Simulation summary

## corundum (alumina), chlorine replacing oxygen adjacent to chlorine replacing oxygen, charge 0, atom: Cl with 3 Al at 2.12 to 2.30 Å, 1 Cl at 2.66 Å and 4 O at 2.67 to 2.72 Å, part of the defect
PBEsol ΔSCF on r2SCAN geometries results
remark: such values missed their lab check, which had only other elements
Cl 2p core-level shift with respect to Cl_O in the +1 charge state: -1.08 eV

## monoclinic zirconia (P21/c, no. 14), fluorine replacing oxygen adjacent to chlorine replacing oxygen, charge +2, on the O site with 3 Zr at 2.05 to 2.16 Å, atom: Cl with 5 Zr at 2.44 to 3.29 Å, 8 O at 2.64 to 3.03 Å and 1 F at 2.71 Å, part of the defect
r2SCAN ΔSCF results
remark: such values missed their lab check, which had only other elements
Cl 2p core-level shift with respect to Cl_O in the +1 charge state: 0.19 eV
Cl 2p initial-state CLS vs. Cl_O (q = +1): 0.17 eV
final-state component of the Cl 2p CLS (vs. Cl_O with q = +1): 0.02 eV

## 2H-WS2 (P63/mmc), Cl on S's site next to a vacancy of S, 2H polytype, at the measured lattice, charge -1, atom: Cl with 3 W at 2.43 to 2.44 Å and 2 S at 3.10 Å, part of the defect
HSE06 ΔSCF on r2SCAN geometries results
remark: such values missed their lab check, which had only other elements
Cl 2p core-level shift with respect to Cl_S in the +1 charge state: -1.19 eV

## cuprite cuprous oxide, oxygen monovacancy adjacent to chlorine replacing oxygen, charge -1, atom: Cl with 5 Cu at 2.15 to 2.72 Å, part of the defect
r2SCAN ΔSCF results
remark: such values missed their lab check, which had only other elements
Cl 2p core-level shift with respect to Cl_O in the +1 charge state: -3.90 eV
Cl 2p initial-state CLS vs. Cl_O (q = +1): -3.73 eV
final-state component of the Cl 2p CLS (vs. Cl_O with q = +1): -0.17 eV